First-principles data

With B3LYP-D4/C-PCM, we obtain for TS1 for H3O⁺ acid hydrolysis of the In-As bond in In(OH)2(H2O)-AsH2, an InAs cluster model, in water (6 further explicit waters, etchant at 1 mol/L, hydrolysis; at this point: 3 H transfers) an In-As bond distance (bond to the leaving group) of 2.591 Å and a magnitude of the unstable-mode frequency of 1089 cm^-1.